DFT results

r²SCAN+rVV10 predicts that a rearranged form of bare C54-TiSi2(001), after adsorbing 5.1 N per nm² (1.57 nm² cell) (remark: a rebuilt layer, which a real surface needn't reach; from a provisional projection) has a bond-averaged ICOHP before surface treatment for the surviving backbonds to Si and Ti of a surface Ti atom to which the treatment attaches 1 N of -1.69 eV and an average ICOHP per intact back bond to Si or Ti on the modified surface, for surface Ti coordinated by 1 added N of -1.73 eV.